Task: estimate the rev-vdW-DF2 result for h-BN (P63/mmc) (ε_biax = +1.5% in the (0001) plane) (remark: doubtful).
Answer: hole mass (harmonic mean over directions) 1.181 m_e

Q: What does SCAN give for MgCdZn2Si2O8 (C2) (-1.5% biaxial strain in the (010) plane, other dimensions held) (remark: doubtful)?
A: The hole mass (harmonic mean over directions) is 2.617 m_e.